DFT results

C10H10O6 [P-1]; r²SCAN+rVV10; mean Bader basin volume (C): 8.3 Å³; mean Bader basin volume (H): 4.9 Å³; mean Bader basin volume (O): 15.1 Å³
YPtIn6 [P4/mmm]; DFT (r2SCAN); mean Bader basin volume (Y): 21.0 Å³; mean Bader basin volume (Pt): 25.0 Å³; mean Bader basin volume (In): 25.1 Å³
Ba6 Cl3 P1 Sb2 [C2/m]; r²SCAN+rVV10; mean Bader basin volume (Ba): 30.7 Å³; mean Bader basin volume (Sb): 57.0 Å³; mean Bader basin volume (P): 44.5 Å³; mean Bader basin volume (Cl): 36.9 Å³
YHfRh2 [P4/mmm]; DFT (r2SCAN); mean Bader basin volume (Y): 14.9 Å³; mean Bader basin volume (Hf): 13.1 Å³; mean Bader basin volume (Rh): 23.3 Å³
Zr2VMn3 [P63/mmc]; DFT (r2SCAN); mean Bader basin volume (Zr): 16.2 Å³; mean Bader basin volume (V): 14.9 Å³; mean Bader basin volume (Mn): 17.3 Å³
PdAs [Pnma]; DFT (r2SCAN); mean Bader basin volume (Pd): 16.5 Å³; mean Bader basin volume (As): 18.1 Å³
Bi1 Ca2 Nb1 O6 [Cmc21]; DFT (r2SCAN); mean Bader basin volume (Ca): 12.2 Å³; mean Bader basin volume (Bi): 20.4 Å³; mean Bader basin volume (Nb): 11.8 Å³; mean Bader basin volume (O): 16.2 Å³
Ga2 Pd1 [Cmce]; DFT (r2SCAN); mean Bader basin volume (Pd): 19.3 Å³; mean Bader basin volume (Ga): 15.5 Å³
AcCuGa6 [P4/mmm]; DFT (r2SCAN); mean Bader basin volume (Ac): 25.4 Å³; mean Bader basin volume (Cu): 15.1 Å³; mean Bader basin volume (Ga): 18.9 Å³
BaSr2F8 [Immm]; DFT (r2SCAN); mean Bader basin volume (Ba): 21.9 Å³; mean Bader basin volume (Sr): 15.8 Å³; mean Bader basin volume (F): 13.5 Å³
NaPuCl4 [P4/mmm]; r²SCAN+U; mean Bader basin volume (Na): 9.8 Å³; mean Bader basin volume (Pu): 20.2 Å³; mean Bader basin volume (Cl): 30.1 Å³
Li5CmO5 [C2/m]; DFT (r2SCAN); mean Bader basin volume (Li): 3.4 Å³; mean Bader basin volume (Cm): 14.0 Å³; mean Bader basin volume (O): 17.6 Å³
Ga1 Ir2 Sc1 [P4/mmm]; DFT (r2SCAN); mean Bader basin volume (Sc): 9.1 Å³; mean Bader basin volume (Ir): 20.4 Å³; mean Bader basin volume (Ga): 10.6 Å³
YRh4Sn6 [I-42m]; DFT (r2SCAN); mean Bader basin volume (Y): 16.7 Å³; mean Bader basin volume (Rh): 20.3 Å³; mean Bader basin volume (Sn): 22.4 Å³
C7H19IN2 [P21]; r²SCAN+rVV10; mean Bader basin volume (C): 8.2 Å³; mean Bader basin volume (H): 6.2 Å³; mean Bader basin volume (N): 13.9 Å³; mean Bader basin volume (I): 57.0 Å³
ordered Hf0.5Zr0.5Ge [R-3m]; DFT (r2SCAN); mean Bader basin volume (Hf): 14.8 Å³; mean Bader basin volume (Zr): 14.9 Å³; mean Bader basin volume (Ge): 25.5 Å³